Computed values

Q: What does LDA give for the point defect V_Zn (q = 0) in Zr2Pd4ZnAl in P-3m1 (72-atom supercell, referenced to the pure elements) (remark: doubtful: it includes the strain energy of another functional's geometry)?
A: The defect formation energy is 2.13 eV.

Q: What does PBEsol give for the point defect Sr_i (q = 0) in Ba2SrV2O8 in R-3m (calculated in a cell of 26 atoms)?
A: The calculated max. energy gap near EF is 3.369 eV and the calculated HOMO-LUMO energy gap ΔEHL is 0.000 eV.

Q: What does PBEsol give for Ga4Al2PSb5 in R3?
A: The heat of formation is -0.13 eV atom⁻¹.

Q: What does PBEsol give for CsBi2F7 in Cmmm?
A: The effective mass of electrons is 0.58 m_0.

Task: estimate the HSE06 result for the (100) surface plane of TiMo2Al2 in P4/mbm (10.1 Å thick layer) (remark: doubtful: it includes the strain energy of another functional's geometry).
Answer: γ_surf 3.00 J m⁻²

Task: estimate the HSE06 result for the point defect V_Nb (q = 0) in Nb6Mn3O11 in P-3m1 (40-atom supercell, referenced to the pure elements) (remark: not the ground state; doubtful: it includes the strain energy of another functional's geometry).
Answer: defect formation energy 3.78 eV

Task: estimate the PBEsol result for the (101) surface of Sc2TiRh3 in P4/mmm (11.9 Å film).
Answer: electron work function 3.61 eV

Q: What does HSE06 give for La2Pd4Pt2Ga in C2/m?
A: The calculated Eg is 0.00 eV.

Task: estimate the r²SCAN+D3(BJ)-ATM result for the point defect Sc_Ba in Ba3W2O9 in R-3c (1/6 substitution) (remark: doubtful: it includes the strain energy of another functional's geometry).
Answer: energy of substitution 2.78 eV

Q: What does PBEsol+D3(BJ) give for the point defect Si_Al (4-fold site) in MgInAlO4 in Cm (1/4 substitution)?
A: The calculated max. energy gap near EF is 1.266 eV and the calculated HOMO-LUMO energy gap ΔEHL is 0.000 eV.

Q: What does HSE06 give for the (100) surface plane of MnFe3Co2 in Cmmm (7.9 Å thick layer)?
A: The electron work function is 4.30 eV.

Task: estimate the r²SCAN+SOC result for BaIrRh2In4 in C2/m.
Answer: density of states N(E) averaged over approximately EF ± 0.4 eV 0.532 states/eV per atom

Task: estimate the rev-vdW-DF2 result for the (10-10) surface plane of Sr2Cu3Al6 in P-62m (13.4 Å thick layer).
Answer: density of states N(E) averaged over approximately EF ± 0.2 eV 0.379 states/eV per atom

Q: What does WC give for the point defect Si_i (q = 0) in ZrNi5Si in P4/mmm (28-atom supercell, referenced to the pure elements) (remark: doubtful: it includes the strain energy of another functional's geometry)?
A: The defect formation energy is -0.99 eV.

Task: estimate the HSE06 result for MgO.
Answer: calculated Eg 6.56 eV
Experiment gives MgO (Fm-3m) a band gap of 7.7 eV (direct, optical).

Task: estimate the HSE06 result for CsPbAs in R3m.
Answer: volume 38.2 Å3/atom

Q: What does PBEsol give for the point defect Te_Se (q = 0) in Pb6S3Se2Te in P-3m1 (36-atom supercell, referenced to the pure elements)?
A: The defect formation energy is 0.48 eV.

Q: What does mBEEF give for the point defect S_Se (q = 0) (site 2 of 2) in a sheet of Zr3S2Se4 (27-atom supercell, referenced to the pure elements) (remark: doubtful: it includes the strain energy of another functional's geometry)?
A: The defect formation energy is -0.43 eV.

Task: estimate the LDA result for the (010) surface plane of Ag2GeTe3 in Imm2 (13.1 Å thick layer).
Answer: electron work function 5.10 eV

Task: estimate the PBEsol result for Ag3Sn in Pm-3m (remark: doubtful).
Answer: density of states N(E) averaged over approximately EF ± 0.4 eV 0.283 states/eV per atom

Task: estimate the HSE06 result for the (100) surface of ZrPt7Si2 in I4/mmm (4.0 Å film).
Answer: density of states N(E) averaged over approximately EF ± 0.2 eV 0.408 states/eV per atom

Q: What does LAK give for the point defect Cu_i (q = 0) in Sn5Ge7 in P3m1 (36-atom host supercell, Sn-rich regime) (remark: doubtful: it includes the strain energy of another functional's geometry)?
A: The defect formation energy is 1.71 eV.

Q: What does HISS give for the point defect V_Cd (q = 0) (next to 1 O) in Cd2OS in P3m1 (calculated in a cell of 36 atoms)?
A: The largest on-site spin moment is 0.461 Bohr magnetons.

Task: estimate the HSE06 result for Ca substituting for Rb in RbBaBr3 in Pmmn (1 in 6).
Answer: calculated max. energy gap near EF 4.297 eV, calculated HOMO-LUMO energy gap ΔEHL 0.560 eV, total spin moment ms of the cell 1 Bohr magnetons and largest on-site spin moment 0.069 Bohr magnetons